Calculated properties

With HSE06+D3, we obtain for Cs8TaNbAs2S6 (P1, triclinic) an atomic volume of 34.8 Å³/atom.
With HSEsol, we obtain for Lu12Zr11PO41N (Cm) a theoretical E_gap of 4.91 eV.
With r2SCAN meta-GGA, we obtain for PtAlSi (F-43m, cubic) a formation energy of -0.80 eV per atom.
Calculations on fluorine at the oxygen position (FO) in Ca3Cd2O5 (R-3m, rhombohedral) with a hydrogen-like model (on r2SCAN+rVV10's band mass) (remark: a hydrogen-like estimate) yield a HSE06 depth of the F donor level below the CBM of 0.03 eV and an ionisation energy of the defect's deepest level with respect to the nearer band edge (HSE06) of 0.03 eV.
Calculations on BeReON2H (Pm, monoclinic) with the RPA on parting layers (on PBEsol's orbitals, with r2SCAN+rVV10's spacing and relaxation) yield an ACFDT-RPA exfoliation energy E_exf of 69.1 meV Å⁻².
Calculations on cubic BaCl2 (Fm-3m, cubic) with r2SCAN+rVV10 yield a formation energy of -3.01 eV per atom. As measured, BaCl2 (Pnma) has a formation enthalpy of -855 kJ/mol, or -2.954 eV/atom (298 K).
With r2SCAN meta-GGA, we obtain for AgAuSc2O4 (P-6m2, hexagonal) a calculated density of 6.90 g cm⁻³, a ΔE vs. competing phases of 16 meV atom⁻¹ and an energy of cohesion of 5.68 eV per atom.
With r2SCAN meta-GGA, we obtain for Ca2YAgHg2O6 (P21/m, monoclinic) a formation energy of -2.09 eV per atom.
With r2SCAN+D4, we obtain for GeS (R-3m) a G of 21 GPa and an elastic modulus of 52 GPa.
Calculations on Na2Mg2Zr8Cd3N4 (P-3m1) with r2SCAN meta-GGA yield an atomic volume of 19.4 Å³/atom.
Calculations on Mg3In2Cl8 (P-3m1, trigonal) with r2SCAN+rVV10 yield an atomic volume of 27.0 Å³/atom.
Calculations on LiBaAl3N4 (P-1, triclinic) with r2SCAN meta-GGA yield a G of 98 GPa and an elastic modulus of 236 GPa.
Calculations on the (10-10) C40 NbSi2 surface with r2SCAN meta-GGA yield an E_surf of 2.27 J/m2.
Calculations on the (021) SrSn2Bi surface (Cmcm, orthorhombic) with r2SCAN+rVV10 yield a workfunction of 3.94 eV.
With r2SCAN meta-GGA, we obtain for the (10-12) ScHf2N3 surface (P-3m1, trigonal) an adsorption energy of the undissociated H2O molecule with the r²SCAN meta-GGA of -0.69 eV.
Calculations on TlBa2NbO6 (Fm-3m, cubic) with HSE06 hybrid DFT yield a theoretical minimum direct energy gap of 4.08 eV, a calculated density of 7.49 g cm⁻³ and a ΔE vs. competing phases of -23 meV atom⁻¹.